ScP2O7 (P21) | r2SCAN | net magnetic moment: 0.10 μB/atom
CdCuTl2F6 (I4/mmm) | r2SCAN | distance to the next valence band of its spin: 0.58 eV
V2Ac3N6 (I4/mmm) | r2SCAN | resistivity times mean free path along worst axis: 497 ×10⁻¹⁶ Ω m²
Ga3Rh4YLa2 (P-4m2) | r2SCAN | reflectance (450 nm): 50 % | reflectance (550 nm): 53 % | reflectance (633 nm): 50 % | reflectance (650 nm): 48 %